Q: What does transition-state theory with Eckart tunneling on PBE0-D3(BJ)//ωB97X-D3(BJ) give for the gas-phase reaction GeCl3NH2 + NH3 → GeCl2(NH2)2 + HCl (remark: the same calculation in ωB97M-V missed its lab check on rates)?
A: The log10 of the rate constant in cm³ molecule⁻¹ s⁻¹ (100 °C, high-pressure limit) is -18.2, the log10 of the rate constant in cm³ molecule⁻¹ s⁻¹ (200 °C, high-pressure limit) is -17.3, the log10 of the rate constant in cm³ molecule⁻¹ s⁻¹ (300 °C, high-pressure limit) is -16.7 and the log10 of the rate constant in cm³ molecule⁻¹ s⁻¹ (400 °C, high-pressure limit) is -16.3.

Q: What does transition-state theory with Eckart tunneling on ωB97M-V//ωB97X-D3(BJ) give for the gas-phase ligand exchange Ta(N(CH3)2)5 + AlH(CH3)2 → TaH(N(CH3)2)4 + Al(N(CH3)2)(CH3)2 (remark: not checked against measurements; in ωB97M-V at 300 °C it's limited by collisions, so only an upper bound; overstated, as the saddle lies below the reactants)?
A: The log10 of the rate constant in cm³ molecule⁻¹ s⁻¹ (100 °C, high-pressure limit) is -9.5, the log10 of the rate constant in cm³ molecule⁻¹ s⁻¹ (200 °C, high-pressure limit) is -9.5, the log10 of the rate constant in cm³ molecule⁻¹ s⁻¹ (300 °C, high-pressure limit) is -9.4 and the log10 of the rate constant in cm³ molecule⁻¹ s⁻¹ (400 °C, high-pressure limit) is -9.4.

Task: estimate the transition-state theory with Eckart tunneling on CCSD(T)//ωB97X-D3(BJ) result for the gas-phase reaction Si(CH3)3(N(CH3)2) + PH3 → CH3N(CH3)Si(CH3)2PH2 + CH4 (remark: the same calculation in ωB97M-V missed its lab check on rates).
Answer: log10 of the rate constant in cm³ molecule⁻¹ s⁻¹ (100 °C, high-pressure limit) -52.5, log10 of the rate constant in cm³ molecule⁻¹ s⁻¹ (200 °C, high-pressure limit) -44.5, log10 of the rate constant in cm³ molecule⁻¹ s⁻¹ (300 °C, high-pressure limit) -39.2 and log10 of the rate constant in cm³ molecule⁻¹ s⁻¹ (400 °C, high-pressure limit) -35.4

Q: What does transition-state theory with Eckart tunneling on ωB97M-V//ωB97X-D3(BJ) give for the gas-phase reaction WO(CH3O)Cl3 + CH3OH → WO(CH3O)2Cl2 + HCl (remark: this method missed its lab check on rates; overstated, as the saddle lies below the reactants)?
A: The log10 of the rate constant in cm³ molecule⁻¹ s⁻¹ (100 °C, high-pressure limit) is -13.6, the log10 of the rate constant in cm³ molecule⁻¹ s⁻¹ (200 °C, high-pressure limit) is -13.8, the log10 of the rate constant in cm³ molecule⁻¹ s⁻¹ (300 °C, high-pressure limit) is -13.9 and the log10 of the rate constant in cm³ molecule⁻¹ s⁻¹ (400 °C, high-pressure limit) is -13.9.

Q: What does transition-state theory with Eckart tunneling on ωB97M-V//ωB97X-D3(BJ) give for the gas-phase reaction RhCl3 + PH3 → Rh(PH2)Cl2 + HCl (remark: this method missed its lab check on rates; in ωB97M-V at 300 °C it's limited by collisions, so only an upper bound; a ground state's spin is unsure; needs a change of spin, so may be far slower; overstated, as the saddle lies below the reactants)?
A: The log10 of the rate constant in cm³ molecule⁻¹ s⁻¹ (100 °C, singlet path, high-pressure limit) is -9.4, the log10 of the rate constant in cm³ molecule⁻¹ s⁻¹ (200 °C, singlet path, high-pressure limit) is -9.3, the log10 of the rate constant in cm³ molecule⁻¹ s⁻¹ (300 °C, singlet path, high-pressure limit) is -9.3 and the log10 of the rate constant in cm³ molecule⁻¹ s⁻¹ (400 °C, singlet path, high-pressure limit) is -9.3.

Task: estimate the transition-state theory with Eckart tunneling on PW6B95-D3(BJ)//ωB97X-D3(BJ) result for the gas-phase protolysis MoH(CH3O)Cp2 + CH3OH → Mo(CH3O)2Cp2 + H2 (remark: the same calculation in ωB97M-V missed its lab check on rates).
Answer: log10 of the rate constant in cm³ molecule⁻¹ s⁻¹ (100 °C, high-pressure limit) -42.1, log10 of the rate constant in cm³ molecule⁻¹ s⁻¹ (200 °C, high-pressure limit) -36.1, log10 of the rate constant in cm³ molecule⁻¹ s⁻¹ (300 °C, high-pressure limit) -32.2 and log10 of the rate constant in cm³ molecule⁻¹ s⁻¹ (400 °C, high-pressure limit) -29.4

Q: What does transition-state theory with Eckart tunneling on PBE0-D3(BJ)//ωB97X-D3(BJ) give for the bimolecular gas-phase exchange Ta(CH3O)5 + Si2H6 → TaH(CH3O)4 + CH3OSiH2SiH3 (remark: not checked against measurements)?
A: The log10 of the rate constant in cm³ molecule⁻¹ s⁻¹ (100 °C, high-pressure limit) is -19.2, the log10 of the rate constant in cm³ molecule⁻¹ s⁻¹ (200 °C, high-pressure limit) is -18.5, the log10 of the rate constant in cm³ molecule⁻¹ s⁻¹ (300 °C, high-pressure limit) is -18.0 and the log10 of the rate constant in cm³ molecule⁻¹ s⁻¹ (400 °C, high-pressure limit) is -17.6.

Task: estimate the transition-state theory with Eckart tunneling on PBE0-D3(BJ)//ωB97X-D3(BJ) result for the reaction NbBr5(g) + Si2Cl6(g) → Nb(SiCl3)Br4(g) + SiBrCl3(g) (remark: not checked against measurements).
Answer: log10 of the rate constant in cm³ molecule⁻¹ s⁻¹ (100 °C, high-pressure limit) -39.7, log10 of the rate constant in cm³ molecule⁻¹ s⁻¹ (200 °C, high-pressure limit) -34.7, log10 of the rate constant in cm³ molecule⁻¹ s⁻¹ (300 °C, high-pressure limit) -31.5 and log10 of the rate constant in cm³ molecule⁻¹ s⁻¹ (400 °C, high-pressure limit) -29.1

Task: estimate the transition-state theory with Eckart tunneling on r2SCAN-D4//ωB97X-D3(BJ) result for the gas-phase silylation Ni(Me-amd)2 + Si2H6 → Ni(Me-amd)(SiH3) + SiH3N(C(CH3)(NCH3))(CH3) (Me-amd: N,N'-dimethylacetamidinate) (remark: not checked against measurements; needs a change of spin, so may be far slower; another path, which needs no crossing of spins, may set the rate; a far lower saddle may exist; another path may be far faster).
Answer: log10 of the rate constant in cm³ molecule⁻¹ s⁻¹ (100 °C, triplet path, high-pressure limit) -20.2, log10 of the rate constant in cm³ molecule⁻¹ s⁻¹ (200 °C, triplet path, high-pressure limit) -19.0, log10 of the rate constant in cm³ molecule⁻¹ s⁻¹ (300 °C, triplet path, high-pressure limit) -18.1 and log10 of the rate constant in cm³ molecule⁻¹ s⁻¹ (400 °C, triplet path, high-pressure limit) -17.5

Task: estimate the transition-state theory with Eckart tunneling on PW6B95-D3(BJ)//ωB97X-D3(BJ) result for the gas-phase reaction Sn(CH3O)2(CH3)2 + CH3OH → Sn(CH3O)3(CH3) + CH4 (remark: the same calculation in ωB97M-V missed its lab check on rates).
Answer: log10 of the rate constant in cm³ molecule⁻¹ s⁻¹ (100 °C, high-pressure limit) -31.7, log10 of the rate constant in cm³ molecule⁻¹ s⁻¹ (200 °C, high-pressure limit) -28.2, log10 of the rate constant in cm³ molecule⁻¹ s⁻¹ (300 °C, high-pressure limit) -25.8 and log10 of the rate constant in cm³ molecule⁻¹ s⁻¹ (400 °C, high-pressure limit) -24.1

Task: estimate the transition-state theory with Eckart tunneling on r2SCAN-D4//ωB97X-D3(BJ) result for the gas-phase protolysis YCp3 + N2H4 → Y(NH2NH)Cp2 + CpH (remark: the same calculation in ωB97M-V missed its lab check on rates).
Answer: log10 of the rate constant in cm³ molecule⁻¹ s⁻¹ (100 °C, high-pressure limit) -18.1, log10 of the rate constant in cm³ molecule⁻¹ s⁻¹ (200 °C, high-pressure limit) -17.2, log10 of the rate constant in cm³ molecule⁻¹ s⁻¹ (300 °C, high-pressure limit) -16.6 and log10 of the rate constant in cm³ molecule⁻¹ s⁻¹ (400 °C, high-pressure limit) -16.1

Q: What does transition-state theory with Eckart tunneling on PBE0-D3(BJ)//ωB97X-D3(BJ) give for the gas-phase ligand exchange Rh(hfac)(CO)2 + Si2H6 → RhH(CO)2 + CF3C(O)CHC(CF3)OSiH2SiH3 (hfac: hexafluoroacetylacetonate) (remark: not checked against measurements)?
A: The log10 of the rate constant in cm³ molecule⁻¹ s⁻¹ (100 °C, high-pressure limit) is -30.9, the log10 of the rate constant in cm³ molecule⁻¹ s⁻¹ (200 °C, high-pressure limit) is -27.5, the log10 of the rate constant in cm³ molecule⁻¹ s⁻¹ (300 °C, high-pressure limit) is -25.3 and the log10 of the rate constant in cm³ molecule⁻¹ s⁻¹ (400 °C, high-pressure limit) is -23.7.

Task: estimate the transition-state theory with Eckart tunneling on ωB97M-V//ωB97X-D3(BJ) result for the bimolecular metathesis of gaseous SiH(CH3)2(N(CH3)2) and SiH4 to gaseous SiH2(CH3)(N(CH3)2) and SiH3CH3 (remark: not checked against measurements).
Answer: log10 of the rate constant in cm³ molecule⁻¹ s⁻¹ (100 °C, high-pressure limit) -51.4, log10 of the rate constant in cm³ molecule⁻¹ s⁻¹ (200 °C, high-pressure limit) -43.6, log10 of the rate constant in cm³ molecule⁻¹ s⁻¹ (300 °C, high-pressure limit) -38.5 and log10 of the rate constant in cm³ molecule⁻¹ s⁻¹ (400 °C, high-pressure limit) -34.9

Q: What does transition-state theory with Eckart tunneling on ωB97M-V//ωB97X-D3(BJ) give for the gas-phase protolysis YCp3 + HCl → YCp2Cl + CpH (remark: this method missed its lab check on rates; overstated, as the saddle lies below the reactants)?
A: The log10 of the rate constant in cm³ molecule⁻¹ s⁻¹ (100 °C, high-pressure limit) is -12.7, the log10 of the rate constant in cm³ molecule⁻¹ s⁻¹ (200 °C, high-pressure limit) is -12.7, the log10 of the rate constant in cm³ molecule⁻¹ s⁻¹ (300 °C, high-pressure limit) is -12.6 and the log10 of the rate constant in cm³ molecule⁻¹ s⁻¹ (400 °C, high-pressure limit) is -12.6.

Q: What does transition-state theory with Eckart tunneling on PBE0-D3(BJ)//ωB97X-D3(BJ) give for the protolytic ligand substitution of ZrCl4(g) with (CH3)3CNH2(g) that produces Zr((CH3)3CNH)Cl3(g) and releases HCl(g) (remark: the same calculation in ωB97M-V missed its lab check on rates)?
A: The log10 of the rate constant in cm³ molecule⁻¹ s⁻¹ (100 °C, high-pressure limit) is -21.6, the log10 of the rate constant in cm³ molecule⁻¹ s⁻¹ (200 °C, high-pressure limit) is -20.0, the log10 of the rate constant in cm³ molecule⁻¹ s⁻¹ (300 °C, high-pressure limit) is -18.9 and the log10 of the rate constant in cm³ molecule⁻¹ s⁻¹ (400 °C, high-pressure limit) is -18.1.

Task: estimate the transition-state theory with Eckart tunneling on PW6B95-D3(BJ)//ωB97X-D3(BJ) result for the gas-phase abstraction Cu(hfac)(vtms) + CH3 → Cu(Si(CH2)(CH3)2(CHCH2))(hfac) + CH4 (hfac: hexafluoroacetylacetonate, vtms: vinyltrimethylsilane, SiC5H12) (remark: not checked against measurements).
Answer: log10 of the rate constant in cm³ molecule⁻¹ s⁻¹ (100 °C, high-pressure limit) -17.8, log10 of the rate constant in cm³ molecule⁻¹ s⁻¹ (200 °C, high-pressure limit) -17.1, log10 of the rate constant in cm³ molecule⁻¹ s⁻¹ (300 °C, high-pressure limit) -16.6 and log10 of the rate constant in cm³ molecule⁻¹ s⁻¹ (400 °C, high-pressure limit) -16.1

Q: What does transition-state theory with Eckart tunneling on PBE0-D3(BJ)//ωB97X-D3(BJ) give for the gas-phase insertion TaH3Cp2 + SiH2 → TaH2(SiH3)Cp2 (remark: the same calculation in ωB97M-V missed its lab check on rates; in ωB97M-V at 300 °C it's limited by collisions, so only an upper bound; overstated, as the saddle lies below the reactants; may be far slower at low pressure)?
A: The log10 of the rate constant in cm³ molecule⁻¹ s⁻¹ (100 °C, high-pressure limit) is -9.4, the log10 of the rate constant in cm³ molecule⁻¹ s⁻¹ (200 °C, high-pressure limit) is -9.3, the log10 of the rate constant in cm³ molecule⁻¹ s⁻¹ (300 °C, high-pressure limit) is -9.3 and the log10 of the rate constant in cm³ molecule⁻¹ s⁻¹ (400 °C, high-pressure limit) is -9.2.

Task: estimate the transition-state theory with Eckart tunneling on PW6B95-D3(BJ)//ωB97X-D3(BJ) result for the gas-phase oxidative addition Mo(EtCp)2 + H2O → MoH(EtCp)2(OH) (remark: the same calculation in ωB97M-V missed its lab check on rates; needs a change of spin, so may be far slower; another path, which needs no crossing of spins, may set the rate; may be far slower at low pressure).
Answer: log10 of the rate constant in cm³ molecule⁻¹ s⁻¹ (100 °C, singlet path, high-pressure limit) -21.1, log10 of the rate constant in cm³ molecule⁻¹ s⁻¹ (200 °C, singlet path, high-pressure limit) -19.8, log10 of the rate constant in cm³ molecule⁻¹ s⁻¹ (300 °C, singlet path, high-pressure limit) -18.8 and log10 of the rate constant in cm³ molecule⁻¹ s⁻¹ (400 °C, singlet path, high-pressure limit) -18.1

Task: estimate the transition-state theory with Eckart tunneling on CCSD(T)//ωB97X-D3(BJ) result for the gas-phase protolysis RuCl2(CO)3 + HCOOH → Ru(HCOO)Cl(CO)3 + HCl (remark: the same calculation in ωB97M-V missed its lab check on rates; overstated, as the saddle lies below the reactants; its basis overbinds saddles with such heavy atoms, so the barrier is probably too low).
Answer: log10 of the rate constant in cm³ molecule⁻¹ s⁻¹ (100 °C, high-pressure limit) -10.3, log10 of the rate constant in cm³ molecule⁻¹ s⁻¹ (200 °C, high-pressure limit) -11.3, log10 of the rate constant in cm³ molecule⁻¹ s⁻¹ (300 °C, high-pressure limit) -11.9 and log10 of the rate constant in cm³ molecule⁻¹ s⁻¹ (400 °C, high-pressure limit) -12.3

Q: What does transition-state theory with Eckart tunneling on PBE0-D3(BJ)//ωB97X-D3(BJ) give for the bimolecular gas-phase exchange ReF6 + BCl3 → ReClF5 + BCl2F (remark: not checked against measurements; strong spin-orbit coupling is left out)?
A: The log10 of the rate constant in cm³ molecule⁻¹ s⁻¹ (100 °C, high-pressure limit) is -27.1, the log10 of the rate constant in cm³ molecule⁻¹ s⁻¹ (200 °C, high-pressure limit) is -24.5, the log10 of the rate constant in cm³ molecule⁻¹ s⁻¹ (300 °C, high-pressure limit) is -22.8 and the log10 of the rate constant in cm³ molecule⁻¹ s⁻¹ (400 °C, high-pressure limit) is -21.5.

Task: estimate the transition-state theory with Eckart tunneling on r2SCAN-D4//ωB97X-D3(BJ) result for the gas-phase abstraction Mo((CH3)3CN)2Cl2 + SiCl3 → Mo((CH3)3CN)2Cl + SiCl4 (remark: not checked against measurements; overstated, as the saddle lies below the reactants).
Answer: log10 of the rate constant in cm³ molecule⁻¹ s⁻¹ (100 °C, high-pressure limit) -16.7, log10 of the rate constant in cm³ molecule⁻¹ s⁻¹ (200 °C, high-pressure limit) -16.6, log10 of the rate constant in cm³ molecule⁻¹ s⁻¹ (300 °C, high-pressure limit) -16.4 and log10 of the rate constant in cm³ molecule⁻¹ s⁻¹ (400 °C, high-pressure limit) -16.3

Q: What does transition-state theory with Eckart tunneling on PW6B95-D3(BJ)//ωB97X-D3(BJ) give for the gas-phase reaction SiHCl2OH + H2O → SiHCl(OH)2 + HCl (remark: the same calculation in ωB97M-V missed its lab check on rates; part of the path wasn't followed, so the barrier may be higher)?
A: The log10 of the rate constant in cm³ molecule⁻¹ s⁻¹ (100 °C, high-pressure limit) is -22.0, the log10 of the rate constant in cm³ molecule⁻¹ s⁻¹ (200 °C, high-pressure limit) is -20.3, the log10 of the rate constant in cm³ molecule⁻¹ s⁻¹ (300 °C, high-pressure limit) is -19.2 and the log10 of the rate constant in cm³ molecule⁻¹ s⁻¹ (400 °C, high-pressure limit) is -18.4.

Q: What does transition-state theory with Eckart tunneling on PW6B95-D3(BJ)//ωB97X-D3(BJ) give for the gas-phase oxidative addition IrH(CO)3 + CH4 → IrH2(CH3)(CO)3 (remark: the same calculation in ωB97M-V missed its lab check on rates; may be far slower at low pressure)?
A: The log10 of the rate constant in cm³ molecule⁻¹ s⁻¹ (100 °C, high-pressure limit) is -28.4, the log10 of the rate constant in cm³ molecule⁻¹ s⁻¹ (200 °C, high-pressure limit) is -25.1, the log10 of the rate constant in cm³ molecule⁻¹ s⁻¹ (300 °C, high-pressure limit) is -23.0 and the log10 of the rate constant in cm³ molecule⁻¹ s⁻¹ (400 °C, high-pressure limit) is -21.4.

Task: estimate the transition-state theory with Eckart tunneling on ωB97M-V//ωB97X-D3(BJ) result for the gas-phase oxidative addition of H2S to Rh(Me-amd)(CO) to give RhH(Me-amd)(SH)(CO) (Me-amd: N,N'-dimethylacetamidinate) (remark: this method missed its lab check on rates; in ωB97M-V at 300 °C it's limited by collisions, so only an upper bound; overstated, as the saddle lies below the reactants; may be far slower at low pressure).
Answer: log10 of the rate constant in cm³ molecule⁻¹ s⁻¹ (100 °C, high-pressure limit) -9.4, log10 of the rate constant in cm³ molecule⁻¹ s⁻¹ (200 °C, high-pressure limit) -9.3, log10 of the rate constant in cm³ molecule⁻¹ s⁻¹ (300 °C, high-pressure limit) -9.3 and log10 of the rate constant in cm³ molecule⁻¹ s⁻¹ (400 °C, high-pressure limit) -9.3

Q: What does transition-state theory with Eckart tunneling on ωB97M-V//ωB97X-D3(BJ) give for the gas-phase ligand-exchange reaction Ga(C2H5)3 + SiH3N(CH3)2 → Ga(N(CH3)2)(C2H5)2 + SiH3CH2CH3 (remark: not checked against measurements)?
A: The log10 of the rate constant in cm³ molecule⁻¹ s⁻¹ (100 °C, high-pressure limit) is -24.7, the log10 of the rate constant in cm³ molecule⁻¹ s⁻¹ (200 °C, high-pressure limit) is -23.0, the log10 of the rate constant in cm³ molecule⁻¹ s⁻¹ (300 °C, high-pressure limit) is -21.9 and the log10 of the rate constant in cm³ molecule⁻¹ s⁻¹ (400 °C, high-pressure limit) is -21.0.

Q: What does transition-state theory with Eckart tunneling on ωB97M-V//ωB97X-D3(BJ) give for the gas-phase ligand transfer Pt(CH3)2(1,5-cod) + Al(CH3)2Cl → Pt(CH3)(1,5-cod)Cl + Al(CH3)3 (cod: 1,5-cyclooctadiene) (remark: not checked against measurements; part of the path wasn't followed, so the barrier may be higher; overstated, as the saddle lies below the reactants)?
A: The log10 of the rate constant in cm³ molecule⁻¹ s⁻¹ (100 °C, high-pressure limit) is -16.9, the log10 of the rate constant in cm³ molecule⁻¹ s⁻¹ (200 °C, high-pressure limit) is -16.4, the log10 of the rate constant in cm³ molecule⁻¹ s⁻¹ (300 °C, high-pressure limit) is -16.2 and the log10 of the rate constant in cm³ molecule⁻¹ s⁻¹ (400 °C, high-pressure limit) is -16.2.

Q: What does transition-state theory with Eckart tunneling on PW6B95-D3(BJ)//ωB97X-D3(BJ) give for the gas-phase insertion reaction of SiF2 with MoOCl3 giving MoO(SiClF2)Cl2 (remark: the same calculation in ωB97M-V missed its lab check on rates; in ωB97M-V at 300 °C it's limited by collisions, so only an upper bound; overstated, as the saddle lies below the reactants; may be far slower at low pressure)?
A: The log10 of the rate constant in cm³ molecule⁻¹ s⁻¹ (100 °C, high-pressure limit) is -9.5, the log10 of the rate constant in cm³ molecule⁻¹ s⁻¹ (200 °C, high-pressure limit) is -9.5, the log10 of the rate constant in cm³ molecule⁻¹ s⁻¹ (300 °C, high-pressure limit) is -9.4 and the log10 of the rate constant in cm³ molecule⁻¹ s⁻¹ (400 °C, high-pressure limit) is -9.4.

Task: estimate the transition-state theory with Eckart tunneling on PW6B95-D3(BJ)//ωB97X-D3(BJ) result for the gas-phase reaction AlCl3 + HBr → AlBrCl2 + HCl (remark: the same calculation in ωB97M-V missed its lab check on rates; overstated, as the saddle lies below the reactants).
Answer: log10 of the rate constant in cm³ molecule⁻¹ s⁻¹ (100 °C, high-pressure limit) -11.2, log10 of the rate constant in cm³ molecule⁻¹ s⁻¹ (200 °C, high-pressure limit) -11.6, log10 of the rate constant in cm³ molecule⁻¹ s⁻¹ (300 °C, high-pressure limit) -11.8 and log10 of the rate constant in cm³ molecule⁻¹ s⁻¹ (400 °C, high-pressure limit) -11.9

Task: estimate the transition-state theory with Eckart tunneling on PW6B95-D3(BJ)//ωB97X-D3(BJ) result for the bimolecular gas-phase exchange TaHBr4 + SiH4 → TaH2Br3 + SiH3Br (remark: not checked against measurements).
Answer: log10 of the rate constant in cm³ molecule⁻¹ s⁻¹ (100 °C, high-pressure limit) -24.8, log10 of the rate constant in cm³ molecule⁻¹ s⁻¹ (200 °C, high-pressure limit) -22.4, log10 of the rate constant in cm³ molecule⁻¹ s⁻¹ (300 °C, high-pressure limit) -20.9 and log10 of the rate constant in cm³ molecule⁻¹ s⁻¹ (400 °C, high-pressure limit) -19.7

Q: What does transition-state theory with Eckart tunneling on PBE0-D3(BJ)//ωB97X-D3(BJ) give for the gas-phase ligand-exchange reaction Ti(CH3)Cl3 + SiH3N(CH3)2 → Ti(N(CH3)2)(CH3)Cl2 + SiH3Cl (remark: not checked against measurements)?
A: The log10 of the rate constant in cm³ molecule⁻¹ s⁻¹ (100 °C, high-pressure limit) is -20.6, the log10 of the rate constant in cm³ molecule⁻¹ s⁻¹ (200 °C, high-pressure limit) is -19.7, the log10 of the rate constant in cm³ molecule⁻¹ s⁻¹ (300 °C, high-pressure limit) is -19.0 and the log10 of the rate constant in cm³ molecule⁻¹ s⁻¹ (400 °C, high-pressure limit) is -18.5.

Task: estimate the transition-state theory with Eckart tunneling on PBE0-D3(BJ)//ωB97X-D3(BJ) result for the gas-phase oxidative addition RhCp(CO) + HF → RhHCpF(CO) (remark: the same calculation in ωB97M-V missed its lab check on rates; may be far slower at low pressure).
Answer: log10 of the rate constant in cm³ molecule⁻¹ s⁻¹ (100 °C, high-pressure limit) -14.6, log10 of the rate constant in cm³ molecule⁻¹ s⁻¹ (200 °C, high-pressure limit) -14.4, log10 of the rate constant in cm³ molecule⁻¹ s⁻¹ (300 °C, high-pressure limit) -14.1 and log10 of the rate constant in cm³ molecule⁻¹ s⁻¹ (400 °C, high-pressure limit) -14.0

Q: What does transition-state theory with Eckart tunneling on PBE0-D3(BJ)//ωB97X-D3(BJ) give for the reaction Al(CH3)2Cl(g) + Si2Cl6(g) → Al(SiCl3)(CH3)2(g) + SiCl4(g) (remark: not checked against measurements)?
A: The log10 of the rate constant in cm³ molecule⁻¹ s⁻¹ (100 °C, high-pressure limit) is -34.3, the log10 of the rate constant in cm³ molecule⁻¹ s⁻¹ (200 °C, high-pressure limit) is -30.3, the log10 of the rate constant in cm³ molecule⁻¹ s⁻¹ (300 °C, high-pressure limit) is -27.7 and the log10 of the rate constant in cm³ molecule⁻¹ s⁻¹ (400 °C, high-pressure limit) is -25.8.